DFT results

r2SCAN+rVV10 predicts that Cs3Er2PuS6 (C2/m) has an a-axis hole mass m_h,a of 37 m_e and a hole eff. mass (b direction) of 46 m_e. r2SCAN+rVV10 predicts that C₁₂H₁₅ClN₂OS (#2) has a hole eff. mass (b direction) of 9.0 m_e. r2SCAN+rVV10 predicts that Ce(SO₄)₂·4H₂O (#70) has an effective mass of holes in the c direction of 7.4 m_e, an a-axis hole mass m_h,a of 12 m_e and a hole eff. mass (b direction) of 21 m_e. r²SCAN predicts that ThV₄O₁₂ (#142) has a hole effective mass in the ab plane of 13 m_e.